{"compound": "bare NiAl(110) surface", "system": "C atom (bonded to 3 F, and to Al of the surface) of intact adsorbed CF3, coverage 1.08 per nm²", "method": "r²SCAN ΔSCF on r²SCAN+rVV10 geometries", "remark": "its lab check passed, but had no case like this; at best metastable, as a reacted form is lower", "C 1s binding energy (referenced to the Fermi level, calibrated to one measured line) [eV]": 289.01}
{"compound": "gaseous methoxo(methyl)bis(methylcyclopentadienyl)zirconium (Zr(MeCp)2Me(OMe))", "system": "C atom (bonded to 3 H and C; one of 2 alike), isolated molecule", "method": "PBEsol ΔSCF on r²SCAN+rVV10 geometries", "remark": "its lab check passed, but lacked some of these elements", "C 1s CEBE (vs. vacuum, calibrated to one measured line) [eV]": 290.45, "C 1s BE shift from C with 4 bonded H neighbors in CH₄ vapor [eV]": -0.39}
{"compound": "low-cristobalite SiO₂ (101) facet terminated by single silanols at 4.9/nm²", "system": "C atom (in C4H9Cl2HfO; bonded to O and 3 C) of the adsorbed product of the step O-HfCl3* + tBuOH → O-HfCl2(OtBu)* + HCl (earlier: HfCl4 binds at O-H and loses Cl as HCl), coverage 0.61 per nm²", "method": "r²SCAN ΔSCF on r²SCAN+rVV10 geometries", "remark": "its lab check passed, but had no case like this; the product may have lower forms", "C 1s core ionization energy (relative to the vacuum level of the surface with no adsorbate, calibrated using one experimental peak) [eV]": 292.05}
{"compound": "Ge(100)-(2×1), with one OH and one H on each dimer, and every OH on the same side of the row", "system": "C atom (in C9H24HfN3; bonded to 3 H and N; one of 3 alike) of the adsorbed product of the step O-H* + Hf(NEtMe)4 → O-Hf(NEtMe)3* + HNEtMe, coverage 0.78 per nm²", "method": "PBEsol ΔSCF on r²SCAN+rVV10 geometries", "remark": "its lab check passed, but had no case like this; the product may have lower forms", "C 1s core ionization energy (relative to the vacuum level of the surface with no adsorbate, calibrated using one experimental peak) [eV]": 290.41}
{"compound": "clean Ru(0001)", "system": "C atom (bonded to 2 H and C, and to 2 Ru of the surface) of intact adsorbed (2,4-dimethylpentadienyl)(ethylcyclopentadienyl)ruthenium, coverage 0.99 per nm²", "method": "r²SCAN ΔSCF on r²SCAN+rVV10 geometries", "remark": "its lab check passed, but had no case like this; partly dissociated, with a bond stretched by over 18%", "C 1s binding energy (referenced to the Fermi level, calibrated to one measured line) [eV]": 284.33}
{"compound": "gaseous dichloro(methyl)aluminium (AlMeCl2)", "system": "C atom (bonded to 3 H and Al), isolated molecule", "method": "HSE06 ΔSCF on r²SCAN+rVV10 geometries", "remark": "its lab check passed, but lacked some of these elements", "C 1s CEBE (vs. vacuum, calibrated to one measured line) [eV]": 290.42, "C 1s BE shift from C with 4 bonded H neighbors in CH₄ vapor [eV]": -0.42}
{"compound": "a-InGaZnO₄ (6.9 OH/nm²)", "system": "C atom (bonded to O, and to O and Ga of the surface) of intact adsorbed CO, coverage 0.86 per nm²", "method": "r²SCAN ΔSCF on r²SCAN+rVV10 geometries", "remark": "its lab check passed, but had no case like this; one small patch, and a learned potential made the glass; the surface is metastable, as it has a lower form; at best metastable, as a reacted form is lower; a bond of the surface opens; less sure, as electrons probably drifted into a level that the hole pulls down", "C 1s core ionization energy (relative to the vacuum level of the surface with no adsorbate, calibrated using one experimental peak) [eV]": 292.31}
{"compound": "a-Al₂O₃ (7.2 OH/nm²)", "system": "C atom (bonded to 2 H and 2 C; one of 2 alike) of intact adsorbed BuNH2, coverage 0.90 per nm²", "method": "HSE06 ΔSCF on r²SCAN+rVV10 geometries", "remark": "one small patch, and a learned potential made the glass; the surface is metastable, as it has a lower form", "C 1s core ionization energy (relative to the vacuum level of the surface with no adsorbate, calibrated using one experimental peak) [eV]": 290.41}
{"compound": "TiN(111), with a full layer of O in the places of the next N, and H on one O in three", "system": "C atom (bonded to 3 H and Al; one of 2 alike) of intact adsorbed AlMe2Cl, coverage 1.08 per nm²", "method": "RPBE ΔSCF on r²SCAN+rVV10 geometries", "remark": "its lab check passed, but had no case like this; an idealized termination; the hole is probably overscreened in this small cell", "C 1s binding energy (referenced to the Fermi level, calibrated to one measured line) [eV]": 283.83}
{"compound": "clean CoSi₂(111) with the surface stacking sequence Si/Co/Si", "system": "C atom (bonded to H and 2 C, and to Si of the surface) of intact adsorbed acetylacetone (enol), coverage 0.91 per nm²", "method": "RPBE ΔSCF on r²SCAN+rVV10 geometries", "remark": "its lab check passed, but had no case like this", "C 1s binding energy (referenced to the Fermi level, calibrated to one measured line) [eV]": 284.46}
{"compound": "gaseous 1-isopropylcyclopentadiene (iPrCpH)", "system": "C atom (bonded to 3 C), isolated molecule", "method": "RPBE ΔSCF on r²SCAN+rVV10 geometries", "C 1s CEBE (vs. vacuum, calibrated to one measured line) [eV]": 289.74, "C 1s BE shift from C with 4 bonded H neighbors in CH₄ vapor [eV]": -1.10}
{"compound": "bare Mo(110)", "system": "C atom (bonded to H and 2 C, and to 2 Mo of the surface; one of 4 alike) of intact adsorbed Ru(EtCp)2, coverage 0.89 per nm²", "method": "r²SCAN ΔSCF on r²SCAN+rVV10 geometries", "remark": "its lab check passed, but had no case like this; partly dissociated, with a bond stretched by over 18%", "C 1s binding energy (referenced to the Fermi level, calibrated to one measured line) [eV]": 284.27}